- TaAs (tantalum arsenide) (I4_1md): r²SCAN with spin-orbit coupling average band spin splitting at the Fermi energy calculated with r2SCAN 180 meV